DFT results

polar orthorhombic (Pca21) ZrO2 with La on 6.25% of the cation sites and compensating vacancies on 1.56% of the O sites, with the dopants filling adjacent cation planes in turn, normal to the polar phase's b axis, stress-free, Zr30La2O63 cell by DFT (LDA) (remark: not checked against measurements) → mean optical permittivity 5.45